monoclinic WNbKO₆ (space group Cc, monoclinic) by DFT (r2SCAN) -> high-frequency dielectric constant ε∞ 4.27, lowest optical phonon frequency 35 cm^-1, ω_max(Γ) with LO–TO splitting 974 cm^-1, maximum principal refractive index n_max 2.12, largest principal component of the Born dynamical charge on niobium 10.95 e
rhombohedral AlNaF₄ (space group R3̄m, rhombohedral) by DFT (r2SCAN) -> high-frequency dielectric constant ε∞ 1.73, lowest optical phonon frequency 23 cm^-1, ω_max(Γ) with LO–TO splitting 792 cm^-1